First-principles data

α-cristobalite SiO$_{2}$(101) surface with 4.9 single silanol groups per nm², band of the O-H stretch of hydrogen-bonded OH bonded to Si (2 modes per cell) at the reacting site before the step Hf-O-H* + SiCl4 → Hf-O-SiCl3* + HCl (earlier: HfCl4 binds at O-H and loses Cl as HCl, then H2O replaces the grafted group's Cl with OH, releasing HCl (three times)), A$_{cell}$ = 1.6 nm² by r²SCAN+rVV10 (remark: such values missed their lab check in r2SCAN+rVV10; rough for a hydrogen-bonded group) -> anharmonic frequency (Morse estimate) 3072 cm-1